Simulation summary

Formula & Space group & Method & Result \\
\hline
AlMn6Ge & P4/mmm & r²SCAN & optical absorption per unit volume of a small spherical particle in water between 400 and 700 nm 14 μm²/μm³; optical absorption per unit volume of a small spherical particle in water between 700 and 1350 nm 5.3 μm²/μm³ \\
Ag6Mo2O7ClF3 & P3m1 & r²SCAN & electron effective mass for density of states calculations 0.87 m_e; effective conduction band density of states (300 K) 2e+19 cm⁻³; E_CB2 − E_CB1 0.51 eV; hole effective mass 2.2 m_e; hole density-of-states effective mass 3.7 m_e; VB effective density of states at room temperature 1.8e+20 cm⁻³ \\